{"compound": "AgCuZnPbSe4", "space_group": "I-4", "method": "PET-OMat-S (machine-learned potential)", "bulk modulus B_0 [GPa]": 48}
{"compound": "Al5P2As2Sb", "space_group": "R3m", "method": "MACE-MPA-0 (machine-learned potential)", "bulk modulus B_0 [GPa]": 80}
{"compound": "Y₂Au₂Ga", "space_group": "#65", "method": "PBEsol", "bulk modulus B_0 [GPa]": 84}
{"compound": "Mg₂AuCu", "space_group": "#225", "method": "MACE-MPA-0 (machine-learned potential)", "bulk modulus B_0 [GPa]": 72}